DFT results

When MnFe<sub>2</sub>Cl<sub>8</sub> (C2/m) is calculated with r2SCAN+U+rVV10 (remark: the magnetic order is undecided), the site magnetic moment (max.) is 4.42 μ_B, the magnetization is 0.00 T and the energy change from FM to the most stable non-FM ordering is -24 meV per magnetic atom.
We ran r2SCAN on Dy<sub>2</sub>AlGe (Amm2) (remark: 4f moments left out) and found that its site magnetic moment (max.) is 0.10 μ_B, its magnetization is 0.00 T, its absolute spin polarisation at the Fermi level is 0.00 % and its energy change from FM to the most stable non-FM ordering is -10 meV per magnetic atom.
We ran r2SCAN on MnFe<sub>6</sub>Si (Cmmm) and found that its site magnetic moment (max.) is 3.74 μ_B, its magnetization is 1.24 T, its absolute spin polarisation at the Fermi level is 40 % and its energy change from FM to the most stable non-FM ordering is -19 meV per magnetic atom.
When V<sub>8</sub>AlC<sub>4</sub> (C2/m) is calculated with r2SCAN (remark: the magnetic order is undecided), the site magnetic moment (max.) is 0.16 μ_B, the magnetization is 0.05 T, the absolute spin polarisation at the Fermi level is 18 % and the energy change from FM to the most stable non-FM ordering is 1 meV per magnetic atom.
We ran r2SCAN+rVV10 on TiV<sub>2</sub>O<sub>4</sub> (Fd-3m) and found that its site magnetic moment (max.) is 2.00 μ_B, its magnetization is 0.00 T and its energy change from FM to the most stable non-FM ordering is -275 meV per magnetic atom.
When CoPt<sub>3</sub>O<sub>6</sub> (Cmmm) is calculated with r2SCAN, the site magnetic moment (max.) is 2.60 μ_B, the magnetization is 0.00 T and the energy change from FM to the most stable non-FM ordering is -6 meV per magnetic atom.
We ran r2SCAN on In6IrO12 (R-3) and found that its site magnetic moment (max.) is 1.14 μ_B, its magnetization is 0.00 T and its energy change from FM to the most stable non-FM ordering is -5 meV per magnetic atom.
When Y<sub>4</sub>Ga<sub>2</sub>O (P2<sub>1</sub>/m) is calculated with r2SCAN (remark: the magnetic order is undecided), the site magnetic moment (max.) is 0.06 μ_B, the magnetization is 0.02 T and the absolute spin polarisation at the Fermi level is 24 %.
When FeCo<sub>2</sub> (I4/mmm) is calculated with r2SCAN, the site magnetic moment (max.) is 2.99 μ_B, the magnetization is 2.26 T, the absolute spin polarisation at the Fermi level is 58 % and the energy change from FM to the most stable non-FM ordering is 239 meV per magnetic atom.
We ran r2SCAN+U on Fe5Nb(PO4)6 (R3) (remark: the magnetic order is undecided) and found that its site magnetic moment (max.) is 4.03 μ_B, its magnetization is 0.13 T and its energy change from FM to the most stable non-FM ordering is -9 meV per magnetic atom.
We ran r2SCAN on ScMnSi (P-62m) and found that its site magnetic moment (max.) is 3.38 μ_B, its magnetization is 0.00 T, its absolute spin polarisation at the Fermi level is 0.00 % and its energy change from FM to the most stable non-FM ordering is -71 meV per magnetic atom.
We ran r2SCAN on Ni<sub>3</sub>(PO<sub>4</sub>)(P<sub>2</sub>O<sub>7</sub>) (P2<sub>1</sub>/c) and found that its site magnetic moment (max.) is 1.71 μ_B, its magnetization is 0.00 T and its energy change from FM to the most stable non-FM ordering is -12 meV per magnetic atom.